{"formula": "silver", "sg": "No. 225", "case": "unsupported nanowire of diameter 1.51 nm with its axis along [110], made, periodic cell of 30 atoms, current parallel to the wire, at 300 K", "xc": "PBEsol on rescaled r²SCAN geometries", "remark": "not checked against measurements", "ballistic conductance (Fermi level shifted by -0.2 eV) [G₀]": 20.8, "ballistic conductance (Fermi level shifted by -0.1 eV) [G₀]": 21.7, "ballistic conductance (Fermi level shifted by +0.1 eV) [G₀]": 20.3, "ballistic conductance (Fermi level shifted by +0.2 eV) [G₀]": 19.2}
{"formula": "amorphous mixed oxide of indium, gallium and zinc in the atomic proportions 1:4:1", "case": "In atom (neighbours O at 2.08, 2.11, 2.17, 2.21, 2.28 and 2.47 Å; nearest metal Zn at 3.15 Å; 5.01 Å from the defect) at an O vacancy (charge +1; the missing O was bonded to 3 Ga; nearest metals Ga at 1.7 Å, Ga at 2.0 Å, Ga at 2.1 Å, Ga at 2.8 Å and Ga at 3.4 Å)", "xc": "LAK on r²SCAN geometries", "remark": "not checked against measurements; a learned potential made the glass; the isotropic part lacks core polarization; this form is never the stable one in HSE06", "isotropic ¹¹⁵In hyperfine coupling [MHz]": 156, "principal ¹¹⁵In hyperfine value (smallest in size) [MHz]": 153, "principal ¹¹⁵In hyperfine value (middle in size) [MHz]": 153, "principal ¹¹⁵In hyperfine value (largest in size) [MHz]": 162}
{"formula": "pristine W(110)", "case": "Cl atom (in Cl2Ti; bonded to Ti, and to W of the surface; one of 2 alike) of reacted TiCl4 (split into Cl2Ti (on W) and 2 × Cl (on W)), θ = 0.88 nm⁻²", "xc": "PBEsol ΔSCF on r²SCAN+rVV10 geometries", "remark": "not checked against measurements; other products may be lower", "core-level Cl 2p3/2 binding-energy shift (relative to Cl bonded to Ti in gaseous TiCl4, after adding the adsorbate-free surface's work function) [eV]": -2.09}
{"formula": "methyl-terminated amorphous SiO2 with residual OH (2.8 Si-CH3 and 1.4 OH per nm²), a model of SiOCH", "case": "reaction O-H* + Mo(C6H6)2 → O-Mo(C6H6)(C6H6·H)*, 1.45 nm² surface unit cell, gas-phase pressure of 10 Pa", "xc": "transition-state theory on ωB97M-V//r²SCAN+rVV10", "remark": "r2SCAN+rVV10 missed its lab check on sticking probabilities; a lower path may exist; a structure isn't fully relaxed; one patch of a glass that a learned potential made; the product can fall back, so it assumes a further step that takes 1 s; the slab may have a lower form", "log10 of the net rate per site in s⁻¹, ignoring competing reactions (150 °C)": -12.1, "log10 of the net rate per site in s⁻¹, ignoring competing reactions (250 °C)": -10.4, "log10 of the net rate per site in s⁻¹, ignoring competing reactions (350 °C)": -10.8, "log10 of the net rate per site in s⁻¹, ignoring competing reactions (450 °C)": -11.2}
{"formula": "amorphous HfO2 with 6.7 OH per 100 Å² of surface", "case": "bis(ethylcyclopentadienyl)ruthenium adsorbed on a full inhibitor layer of acetic acid (bound by AcOH + OH* → C2H3O2* + H2O; 6.7 per nm²), 1.19 nm² of surface per supercell", "xc": "transition-state theory on rev-vdW-DF2//r²SCAN+rVV10", "remark": "not checked against measurements; one patch of a glass that a learned potential made; with estimated vibrations", "Arrhenius activation energy of molecular desorption (250 °C) [eV]": 0.54, "log10 of the rate constant of molecular desorption in s⁻¹ (150 °C)": 11.7, "log10 of the rate constant of molecular desorption in s⁻¹ (250 °C)": 13.0}
{"formula": "alpha-Al2O3", "sg": "R-3c", "case": "Si on Al's site next to a vacancy of Al, charge -1, spin 1/2, about C1 symmetry", "xc": "DFT-HSE06", "net spin on all the Al atoms [electrons]": -0.02, "net spin on all the O atoms [electrons]": 1.02, "net spin on all the Si atoms [electrons]": 0.00}
{"formula": "the gas-phase dissociative electron attachment e⁻ + WMe4 → WMe3 + CH3⁻", "xc": "r²SCAN-D4//ωB97X-D3(BJ)", "remark": "not checked against measurements", "thermochemical threshold energy at 0 K [eV]": 3.01}
{"formula": "Si-O bond breaking by HF + H3O⁺ (aqueous, SiO_xN_y cluster model Si(NHSiH3)(OSiH3)(OH)-OSiH3)", "case": "associative route in 1 M pre-associated etchant with 3 extra explicit solvent waters", "xc": "LC-ωPBE-D3(BJ)/SMD//B3LYP-D4", "remark": "this method missed its lab check", "Gibbs energy of the reactant complex relative to the separated reactants (25 °C) [kJ/mol]": 16.8, "Gibbs energy of the first transition state relative to the separated reactants (Si-F forms and H transfer, 25 °C) [kJ/mol]": 34.3, "Gibbs energy of the intermediate relative to the separated reactants (adduct, 25 °C) [kJ/mol]": -4.1, "Gibbs energy of the second transition state relative to the separated reactants (Si-O breaks and H transfer, 25 °C) [kJ/mol]": 37.4, "Gibbs energy of the product complex relative to the separated reactants (25 °C) [kJ/mol]": 17.0}
{"formula": "the reaction MoCp(CO)2(NO)* + H* → Mo(CO)2(NO)* + CpH* on Mo(110) precovered with 4.6 H per nm²", "case": "1.75 nm² cell", "xc": "harmonic transition-state theory on RPBE//rev-vdW-DF2", "remark": "the barrier may be too high, as the path starts above the reactants' lowest state; the path may rise further; only an estimate, as no saddle converged; may be too fast, as any rise to the separated fragments isn't counted; further bonds break past the saddle", "log10 of the forward rate constant in s⁻¹ (200 °C, per site at unit coverages)": -20.0, "log10 of the forward rate constant in s⁻¹ (300 °C, per site at unit coverages)": -13.8, "log10 of the forward rate constant in s⁻¹ (400 °C, per site at unit coverages)": -9.4}
{"formula": "transition state 2 of the Si(OH)3-OSi(OH)F2 + OH⁻ reaction in aqueous solution (Si–O scission, cluster model of SiO2)", "case": "3 further explicit waters, etchant at 1 mol/L, associative path; at this point: Si-O breaks", "xc": "B3LYP-D4/C-PCM", "Si-O distance (bond to the leaving group) [Å]": 2.258, "magnitude of the imaginary frequency [cm-1]": 174}
{"formula": "the reaction CH3N(C)CH2C(CH2)O* + O* → CH3N(C)CH2C(CH)O* + OH* on Ni(111)", "xc": "r²SCAN+rVV10//rev-vdW-DF2", "remark": "not checked against measurements", "reaction energy (each species adsorbed separately) [eV]": 0.16}
{"formula": "bare Cu(111)", "case": "HfCl4 adsorbed on a full inhibitor layer of butylamine (bound by BuNH2 → C4H10N* + ½ H2; 6.1 per nm²), 1.48 nm² cell", "xc": "r²SCAN+rVV10", "remark": "not checked against measurements", "molecular adsorption energy (negative if bound) [eV]": -0.30}